Computed values

V6PdAl [Pm-3], neutral V vacancy, 32-atom cell by HSE06 hybrid DFT → density of states within about 0.4 eV of the Fermi level 0.832 states/eV per atom
YVOSe2 [C2/m], neutral Se vacancy (3-fold site), 30-atom cell by DFT (PBEsol) → density of states within about 0.4 eV of the Fermi level 0.550 states/eV per atom, spin polarisation near the Fermi level 87.12 %, net spin moment of the cell 14 μB, largest spin moment on one atom 1.929 μB